Within DFT-PBEsol, Ta2Ti3C2N3 (space group P3m1) is found to have a N(E) within ~0.2 eV of E$_F$ of 0.790 states/eV per atom.
Within WC, orthorhombic NiAuIn (space group #74) (uniaxial strain ∥ [010]: -0.8%) is found to have a N(E) within ~0.2 eV of E$_F$ of 0.485 states/eV per atom, a strain energy E$_s$ of 0.291 meV per atom and a σ (uniaxial, tension positive) of -0.547 GPa.
Within DFT (LDA), hexagonal AlIn$_5$N$_5$As (space group #187) is found to have a N(E) within ~0.4 eV of E$_F$ of 0.154 states/eV per atom.
Within DFT-r2SCAN, tetragonal In$_3$Ga$_2$P$_5$ (space group #119) is found to have an effective mass of electrons of 0.10 m_e.
Within DFT-PBEsol, tetragonal MgCdTe$_2$ (space group #123) is found to have a C$_{13}$ of 32.73 GPa, a C$_{33}$ of 94.40 GPa, a C$_{44}$ of 21.77 GPa, a Voigt-Reuss-Hill Poisson ratio ν$_{VRH}$ of 0.297, a longitudinal acoustic velocity (polycrystalline average) of 3.773 km/s and a v$_t$ (polycrystal) of 2.026 km/s.
tetragonal Ba$_2$LiAg$_3$In$_4$ (space group #115) was studied in MS-PBEl, where its atomic volume equals 27.1 A^3/atom.
Within PET-OMat-S (machine-learned potential), tetragonal La$_5$TiSe$_4$ (space group #87) (remark: without LO-TO splitting) is found to have a highest Γ-point phonon frequency of 157 cm^-1.
tetragonal VIr (space group #123) (in the unit cell of VCu) was studied in PBEsol+SOC, where its N(E) within ~0.2 eV of E$_F$ equals 1.182 states/eV per atom.
SnZrSe2Te2 (space group Cm) (-3.6% biaxial strain in the (100) plane) was studied in rev-vdW-DF2, where its N(E) within ~0.2 eV of E$_F$ equals 0.296 states/eV per atom, its strain energy E$_s$ equals 22.61 meV per atom and its mean in-plane normal stress in the tension-positive convention equals -3.556 GPa.
BaSn (space group P4/mmm) was studied in PET-OMat-S (machine-learned potential), where its ΔE$_f$ equals -0.56 eV per atom.
Within PET-OMAD-S (machine-learned potential), hexagonal AuNiSn (space group #189) is found to have an atomic volume of 16.4 A^3/atom.
Within r2SCAN+rVV10, Mo2NbTe6 (space group C2/m) (on the lattice of Mo2VTe6) is found to have a N(E) within ~0.2 eV of E$_F$ of 0.451 states/eV per atom, an electron spin polarization in an energy window around E$_F$ of 9.73 % and a maximum site-projected spin moment of 0.497 Bohr magnetons.
Within BEEF-vdW, NiCo4Ge2 (space group R-3m) (-1.5% biaxial strain in the (0001) plane) is found to have a N(E) within ~0.2 eV of E$_F$ of 0.930 states/eV per atom, an electron spin polarization in an energy window around E$_F$ of -32.64 % and a maximum site-projected spin moment of 0.616 Bohr magnetons.
Within DFT-r2SCAN, triclinic ScAgSn$_2$Se$_4$ (space group #2) (ordered P-1 structure) (remark: doubtful) is found to have a hole effective mass (harmonic mean over directions) of 0.339 m_e.
3R-TaS2 (space group R3m) (-0.5% biaxial strain in the (0001) plane) was studied in r2SCAN+D3(BJ), where its lattice strain Δd/d$_0$ of the (0001) planes equals 0.117 %.
monoclinic Zr$_2$MoGe$_2$Si$_4$ (space group #5) (at a pressure of 6 GPa) was studied in DFT-r2SCAN (remark: doubtful: two programs disagree under PBEsol), where its real refractive index (589 nm) equals 4.321.
cubic Ni$_7$Si (space group #225) was studied in PET-OMat-S (machine-learned potential), where its ΔE$_f$ equals -0.21 eV per atom.
Within r2SCAN+D3(BJ), CSe2 (space group P42/mnm) (at 0.5 GPa, started as P41212) is found to have an enthalpy relative to the Cmce phase of 17.95 meV per atom.
Mg2Zn3O5 (space group Imm2) (-3% biaxial strain in the (001) plane) was studied in DFT-r2SCAN, where its strain energy E$_s$ equals 7.827 meV per atom and its mean in-plane normal stress in the tension-positive convention equals -3.637 GPa.
Within DFT (LDA), PuB12 (space group Fm-3m) (+3% uniaxial strain along [001], other dimensions held) is found to have a net magnetic moment μ of 0.32 μB per atom.
Within SCAN, CsSrCaO6I (space group R3) is found to have a calculated direct band gap of 3.281 eV.
Within DFT-PBEsol, orthorhombic V$_5$Fe (space group #65) is found to have a N(E) within ~0.2 eV of E$_F$ of 0.997 states/eV per atom, a polycrystalline shear modulus in the Voigt-Reuss-Hill approximation of 54.51 GPa, an E$_{VRH}$ of 151.0 GPa, a Voigt-Reuss-Hill Poisson ratio ν$_{VRH}$ of 0.385, a longitudinal acoustic velocity (polycrystalline average) of 6.450 km/s and a v$_t$ (polycrystal) of 2.790 km/s.
orthorhombic dipotassium peroxide (KO) (space group #64) (uniaxially strained by +1.5% along [100], zero transverse strain) was studied in DFT-HSE06, where its calculated band gap equals 3.92 eV.
Within DFT-r2SCAN, trigonal Co$_5$Ni$_2$Si$_2$Ge$_2$ (space group #156) is found to have a N(E) within ~0.4 eV of E$_F$ of 0.623 states/eV per atom, an electron spin polarization in an energy window around E$_F$ of -25.45 % and a maximum site-projected spin moment of 1.554 Bohr magnetons.